Computed values

Zr8BN7 (Fm-3m) / DFT-r2SCAN / magnetic moment per atom: 0.00 μ_B/atom
triclinic Gd3Mo6SbO24 (No. 1) / DFT-r2SCAN (remark: the magnetic order is undecided) / magnetic moment per atom: 0.62 μ_B/atom
rhombohedral GaS (gallium(II) sulfide) (No. 166) / rev-vdW-DF2 / magnetic moment per atom: 0.00 μ_B/atom
orthorhombic Ca2In2O5 (No. 62) / DFT-HSE06 / magnetic moment per atom: 0.00 μ_B/atom
Cu3In2GaSe6 (C2) / HSEsol / magnetic moment per atom: 0.00 μ_B/atom
hexagonal BaAg5 (No. 191) / DFT-r2SCAN / magnetic moment per atom: 0.00 μ_B/atom
hexagonal Zn2AlO2N (No. 186) / DFT-HSE06 / magnetic moment per atom: 0.00 μ_B/atom
cubic Sc3HgO (No. 221) / r2SCAN+rVV10 / magnetic moment per atom: 0.00 μ_B/atom
tetragonal CaZnAl3 (No. 107) / DFT-r2SCAN / magnetic moment per atom: 0.00 μ_B/atom
orthorhombic CuCdAlS3 (No. 20) / DFT-HSE06 / magnetic moment per atom: 0.00 μ_B/atom
LiGaGe-type LiBeSb / HSE06+D3 / magnetic moment per atom: 0.00 μ_B/atom
orthorhombic Sr3Rh2Sn2 (No. 57) / DFT-r2SCAN / magnetic moment per atom: 0.00 μ_B/atom
tetragonal ordered Hf0.5Ti0.5Al3 (No. 123) / DFT-r2SCAN / magnetic moment per atom: 0.00 μ_B/atom
cubic SnF2 (stannous fluoride) (No. 225) / PBE0 / magnetic moment per atom: 0.00 μ_B/atom
triclinic Mg32MoPt16Sn15 (No. 1) / DFT-r2SCAN / magnetic moment per atom: 0.00 μ_B/atom
cubic TiSe2 (titanium diselenide) (No. 227) / DFT-r2SCAN / magnetic moment per atom: 0.00 μ_B/atom
cubic V6MnGe (No. 200) / DFT-r2SCAN / magnetic moment per atom: 0.01 μ_B/atom
monoclinic Y5Ir2O12 (No. 12) / DFT-r2SCAN / magnetic moment per atom: 0.00 μ_B/atom
hexagonal Nd2Fe12P7 (No. 174) / DFT-r2SCAN (remark: 4f moments left out; the magnetic order is undecided) / magnetic moment per atom: 0.00 μ_B/atom
rhombohedral YIn2S4 (No. 166) / r2SCAN+rVV10 / magnetic moment per atom: 0.00 μ_B/atom
orthorhombic Al2SiTe (No. 33) / DFT-r2SCAN / magnetic moment per atom: 0.00 μ_B/atom
orthorhombic Ca2Ag2Zn (No. 71) / DFT-r2SCAN / magnetic moment per atom: 0.00 μ_B/atom
orthorhombic Y3GaS2 (No. 63) / r2SCAN+rVV10 / magnetic moment per atom: 0.00 μ_B/atom
tetragonal SrRhPtSn2 (No. 129) / DFT-r2SCAN / magnetic moment per atom: 0.00 μ_B/atom